Calculations on As replacing Si (next to 4 Si) in GeSi$_5$ [Imm2] (20% As) with DFT-PBEsol yield a calculated widest gap near the Fermi level of 0.455 eV and a calculated gap between filled and empty levels of 0.000 eV.